CuPt-ordered AlInP2 (space group R3m), 2 GPa by PBEsol on HSE06 bands+SOC (remark: doubtful) -> hole mobility at 300 K (along c) 66.07 cm²/(V s)
Ge2SiSn (space group P-4m2), 1 GPa by PBEsol on HSE06 bands+SOC (remark: doubtful) -> hole mobility at 300 K (along c) 2984 cm²/(V s)
2H-MoTe2 (space group P63/mmc) by PBEsol on HSE06 bands+SOC -> hole mobility at 300 K (along c) 50.42 cm²/(V s), hole mobility at 300 K (along the stress) 115.9 cm²/(V s), hole mobility at 300 K (across the stress, on average) 83.16 cm²/(V s)